Ga2Pd6Sc (#12); TM (remark: doubtful: it includes the strain energy of another functional's geometry); energy of formation -0.65 eV per atom
PtPd7Mo4 (#5); rMS-RPBEl (remark: doubtful: it includes the strain energy of another functional's geometry); energy of formation -0.18 eV per atom
PrAlH6 (R-3m); PBEsol; energy of formation -0.35 eV per atom
Zr3Nb2TaGe4 (P2/m); MS-PBEl (remark: doubtful: it includes the strain energy of another functional's geometry); energy of formation -0.71 eV per atom